Simulation summary

When AlLaTe2 (P1) is calculated with HSE06, the computed band gap is 0.7 eV.
We ran TPSS on Al2GaMgSr (Imm2) and found that its computed band gap is 0.0 eV.
We ran HSE06 on Sr3SeTe2 (Immm) and found that its computed band gap is 2.5 eV.
Experimentally, ZnSiAs2 (I-42d) has a band gap of 1.7 eV (chalcopyrite, 300 K, direct). We ran DD-RSH-CAM on chalcopyrite ZnSiAs2 (I-42d) and found that its computed band gap is 1.8 eV.